{"compound": "In3Ir4Fe", "space_group": "P4/mmm", "system": "on the lattice of FeIr4Al3", "method": "r2SCAN-L", "magnetization M [Bohr magnetons per atom]": 0.51}